Simulation summary

formula  case  functional  remark  intrinsic coercive field from the path's steepest slope (forward) [MV/cm]  intrinsic coercive field from the path's steepest slope (backward) [MV/cm]
HfO2:Sc (Pca2₁, 6.25% cation-site substitution, 1.56% of O sites vacant for charge balance)  (001) film, -1% biaxial strain, Hf30Sc2O63 SQS cell, homogeneous polarization switching via the tetragonal phase  r²SCAN+rVV10  this method missed its lab check; real films switch at far lower fields  16.1  15.2